DFT results

At the DFT-r2SCAN level, Mn2VO6 [P42/mnm] shows an E$_{f}$ of -2.2 eV atom⁻¹.
At the DFT-r2SCAN level, W2CuYO8 [P-1] shows an E$_{f}$ of -2.5 eV atom⁻¹.
According to r2SCAN+rVV10, Cs$_{2}$AuO$_{2}$Br [Cmcm] has an E$_{f}$ of -1.3 eV atom⁻¹.
According to DFT-r2SCAN, FeGa4N5 [C2] has an E$_{f}$ of -0.5 eV atom⁻¹.
According to DFT-PBE, TaVCo$_{2}$Sb$_{2}$ [I$\bar{4}$2d] has an E$_{f}$ of -0.2 eV atom⁻¹.
At the DFT-r2SCAN level, BaSi$_{3}$ [P6$_{3}$/mmc] shows an E$_{f}$ of -0.2 eV atom⁻¹.
According to DFT-r2SCAN, RbTiTe$_{2}$ [R3m] has an E$_{f}$ of -1.0 eV atom⁻¹.
At the r2SCAN+rVV10 level, K2CaSc2S5 [P21/m] shows an E$_{f}$ of -2.1 eV atom⁻¹.
According to DFT-r2SCAN, ZnYCsF6 [Imma] has an E$_{f}$ of -3.5 eV atom⁻¹.
According to DFT-r2SCAN, Na$_{2}$TiF$_{6}$ [P321] has an E$_{f}$ of -3.5 eV atom⁻¹.
At the r2SCAN+U level, CuNiO$_{2}$ [C2/m] shows an E$_{f}$ of -0.9 eV atom⁻¹.
At the DFT-r2SCAN level, Co8S7 [Amm2] shows an E$_{f}$ of -0.3 eV atom⁻¹.
At the r2SCAN+U level, LaBiNi$_{2}$O$_{6}$ [R3] shows an E$_{f}$ of -1.8 eV atom⁻¹.
At the DFT-r2SCAN level, SmZn$_{3}$N$_{3}$ [R3m] shows an E$_{f}$ of -0.5 eV atom⁻¹.
At the DFT-r2SCAN level, Nb2Ir2GaAs [I-42d] shows an E$_{f}$ of -0.7 eV atom⁻¹.
According to DFT-r2SCAN, CsYMgTe$_{2}$Se [Cmcm] has an E$_{f}$ of -1.6 eV atom⁻¹.
According to DFT-r2SCAN, CaHF [P4/nmm] has an E$_{f}$ of -2.4 eV atom⁻¹.
At the DFT-r2SCAN level, CuBS$_{2}$ [I$\bar{4}$2d] shows an E$_{f}$ of -0.5 eV atom⁻¹.
At the DFT-r2SCAN level, ScNiAs [P63mc] shows an E$_{f}$ of -1.1 eV atom⁻¹.
According to PBE+U, MnFeO$_{2}$(OH)$_{2}$ [Fdd2] has an E$_{f}$ of -1.6 eV atom⁻¹.
According to DFT-r2SCAN, Ce$_{2}$ZrO$_{6}$ [P$\bar{3}$m1] has an E$_{f}$ of -3.7 eV atom⁻¹.
According to DFT-HSE06, Cs2HgO2 [I4/mmm] has an E$_{f}$ of -1.0 eV atom⁻¹.
According to DFT-PBE, BeH$_{2}$B$_{2}$O$_{5}$ [P2$_{1}$] has an E$_{f}$ of -2.0 eV atom⁻¹.
According to r2SCAN+rVV10, Eu$_{2}$PO$_{3}$N [P$\bar{3}$m1] has an E$_{f}$ of -2.5 eV atom⁻¹.